LDA on r²SCAN+rVV10 geometries gives a free-standing (-111) film of 6 cation layers cut from monoclinic (P21/c) Hf0.5Zr0.5O2 (Hf and Zr in alternate planes, with 2 H2O taken up on each face, doped with 2 Gd for Hf and 1 O vacancy per 44 Å² cell, dopants in the second cation layer at the face with the higher vacuum level before doping) (remark: the same calculation in r2SCAN+rVV10 missed its lab check) a segregation energy from the film's middle (negative if favorable) of -0.277 eV per Gd.